| Formula | Symmetry | measured | Functional | Result |
|---|---|---|---|---|
| Ta-Au compound Ta5Au | C2/m | - | PET-OMat-S (machine-learned potential) | bulk modulus 195 GPa |
| SbGa3Se4S2 | Cm | - | GGA-PBEsol | energy of formation -0.45 eV/atom |
| gallium nitride (GaN) | P6_3/mmc | GaN (wurtzite, P63mc): band gap = 3.4 eV (at Γ) | TASK | calculated smallest direct gap 2.870 eV |
| lutetium scandium nitride (LuScN2) | C2/m | - | r²SCAN+SOC | volume 12.3 Å³/atom |